Ac3Al5SnO14 (P321)
functional: r²SCAN
formation energy: -3.31 eV per atom

Cr3C2 (chrome carbide) (Pnma)
functional: r²SCAN
product of resistivity and electron mean free path along the least favourable axis: 60.1 ×10⁻¹⁶ Ω m²